orthorhombic O7 W1 Y3 (C222₁)
functional: r²SCAN+U
effective density of states for holes at T = 300 K: 1.6e+20 per cm³
E(VB) − E(VB−1) in the spin channel of the valence-band maximum: 0.19 eV
energy separation between the spin-up and spin-down valence-band maxima: 1.59 eV

TlMgVBr6 (C2)
functional: r²SCAN+U+rVV10
effective density of states for holes at T = 300 K: 9.7e+19 per cm³
E(VB) − E(VB−1) in the spin channel of the valence-band maximum: 0.14 eV
energy separation between the spin-up and spin-down valence-band maxima: 0.01 eV

Cs2NaMnO4 (P21/m)
functional: r²SCAN+U
effective density of states for holes at T = 300 K: 3.4e+20 per cm³
E(VB) − E(VB−1) in the spin channel of the valence-band maximum: 0.00 eV
energy separation between the spin-up and spin-down valence-band maxima: 1.20 eV

monoclinic Cl8 Ga2 Na1 Pa1 (P2/m)
functional: r²SCAN+rVV10
effective density of states for holes at T = 300 K: 1.6e+20 per cm³
energy offset between the first and second valence bands: 0.33 eV

monoclinic Ce2 Mn1 S6 Tl2 (C2/m)
functional: r²SCAN+rVV10
effective density of states for holes at T = 300 K: 2.9e+20 per cm³
E(VB) − E(VB−1) in the spin channel of the valence-band maximum: 0.00 eV
energy separation between the spin-up and spin-down valence-band maxima: 0.37 eV

triclinic Fe₂O(SO₄)₂·7H₂O (P-1)
functional: r²SCAN+U+rVV10
effective density of states for holes at T = 300 K: 2.7e+20 per cm³
E(VB) − E(VB−1) in the spin channel of the valence-band maximum: 0.01 eV
energy separation between the spin-up and spin-down valence-band maxima: 0.11 eV

triclinic Mg3 O20 Ti9 (P1)
functional: r²SCAN+U
effective density of states for holes at T = 300 K: 5.4e+20 per cm³
E(VB) − E(VB−1) in the spin channel of the valence-band maximum: 0.04 eV
energy separation between the spin-up and spin-down valence-band maxima: 0.32 eV

NpCl4 (I41/amd)
functional: r²SCAN+rVV10
effective density of states for holes at T = 300 K: 4.9e+20 per cm³
E(VB) − E(VB−1) in the spin channel of the valence-band maximum: 0.03 eV
energy separation between the spin-up and spin-down valence-band maxima: 0.48 eV

monoclinic Ba3 Fe2 Ge4 O14 (C2)
functional: r²SCAN+U
effective density of states for holes at T = 300 K: 1.9e+20 per cm³
E(VB) − E(VB−1) in the spin channel of the valence-band maximum: 0.58 eV
energy separation between the spin-up and spin-down valence-band maxima: 0.32 eV

Na₂NiFeF₇ weberite
functional: r²SCAN+U
effective density of states for holes at T = 300 K: 3.5e+20 per cm³
E(VB) − E(VB−1) in the spin channel of the valence-band maximum: 0.56 eV
energy separation between the spin-up and spin-down valence-band maxima: 0.17 eV

cubic Ba2 Np1 S6 Ti1 (Fm-3m)
functional: r²SCAN+rVV10
effective density of states for holes at T = 300 K: 9.3e+18 per cm³
E(VB) − E(VB−1) in the spin channel of the valence-band maximum: 0.06 eV
energy separation between the spin-up and spin-down valence-band maxima: 0.33 eV

SnNb3(PO4)6 (R3)
functional: r2SCAN
effective density of states for holes at T = 300 K: 6.3e+20 per cm³

tetragonal Ag1 F8 Sr1 Zn2 (I-4)
functional: r2SCAN
effective density of states for holes at T = 300 K: 7.8e+20 per cm³
E(VB) − E(VB−1) in the spin channel of the valence-band maximum: 0.07 eV
energy separation between the spin-up and spin-down valence-band maxima: 0.22 eV

Sr2MnAsO6 (I4/m)
functional: r²SCAN+U
effective density of states for holes at T = 300 K: 1.5e+19 per cm³
E(VB) − E(VB−1) in the spin channel of the valence-band maximum: 0.53 eV
energy separation between the spin-up and spin-down valence-band maxima: 0.57 eV

monoclinic Am1 Li1 O8 W2 (P2/c)
functional: r2SCAN
effective density of states for holes at T = 300 K: 4.8e+20 per cm³
E(VB) − E(VB−1) in the spin channel of the valence-band maximum: 0.00 eV
energy separation between the spin-up and spin-down valence-band maxima: 2.28 eV

tetragonal Bi1 Mo1 O6 Sn1 (P4₂nm)
functional: r²SCAN+U
effective density of states for holes at T = 300 K: 3.7e+19 per cm³
E(VB) − E(VB−1) in the spin channel of the valence-band maximum: 0.89 eV
energy separation between the spin-up and spin-down valence-band maxima: 0.63 eV

monoclinic Mn1 Na1 O4 Rb2 (P2₁/m)
functional: r²SCAN+U
effective density of states for holes at T = 300 K: 4.4e+20 per cm³
E(VB) − E(VB−1) in the spin channel of the valence-band maximum: 0.00 eV
energy separation between the spin-up and spin-down valence-band maxima: 1.15 eV

monoclinic Cr1 O4 Sn1 (C2/m)
functional: r²SCAN+U
effective density of states for holes at T = 300 K: 4.5e+19 per cm³
E(VB) − E(VB−1) in the spin channel of the valence-band maximum: 0.64 eV
energy separation between the spin-up and spin-down valence-band maxima: 0.48 eV

Bi2CuFeO6 (R3)
functional: r²SCAN+U
effective density of states for holes at T = 300 K: 2.8e+20 per cm³
E(VB) − E(VB−1) in the spin channel of the valence-band maximum: 0.07 eV
energy separation between the spin-up and spin-down valence-band maxima: 0.13 eV

tetragonal As1 Gd2 O8 V1 (I-4m2)
functional: r2SCAN
effective density of states for holes at T = 300 K: 5.5e+20 per cm³
E(VB) − E(VB−1) in the spin channel of the valence-band maximum: 0.00 eV
energy separation between the spin-up and spin-down valence-band maxima: 0.00 eV

monoclinic Ca2 Gd1 O6 Sb1 (Pc)
functional: r2SCAN
effective density of states for holes at T = 300 K: 4.6e+20 per cm³
E(VB) − E(VB−1) in the spin channel of the valence-band maximum: 0.00 eV
energy separation between the spin-up and spin-down valence-band maxima: 0.05 eV

trigonal K2 Mn1 O8 Ra1 V2 (P-3m1)
functional: r²SCAN+U
effective density of states for holes at T = 300 K: 2e+21 per cm³
E(VB) − E(VB−1) in the spin channel of the valence-band maximum: 0.00 eV
energy separation between the spin-up and spin-down valence-band maxima: 1.09 eV

monoclinic Cs3 Sc1 Te6 U2 (C2/m)
functional: r²SCAN+rVV10
effective density of states for holes at T = 300 K: 5.5e+20 per cm³
E(VB) − E(VB−1) in the spin channel of the valence-band maximum: 0.00 eV
energy separation between the spin-up and spin-down valence-band maxima: 1.35 eV

ScCmGe2O7 (C2)
functional: r2SCAN
effective density of states for holes at T = 300 K: 4e+20 per cm³
E(VB) − E(VB−1) in the spin channel of the valence-band maximum: 0.04 eV
energy separation between the spin-up and spin-down valence-band maxima: 0.96 eV